DFT results

Q: What does PET-OMat-S (machine-learned potential) give for Tl<sub>3</sub>InS<sub>4</sub> (thallium indium sulfide) (space group I422) (remark: doubtful: the cell and its end members may not have kept one structure)?
A: The energy of mixing from TlS and InS in the I4/mcm structure is 98.33 meV/atom.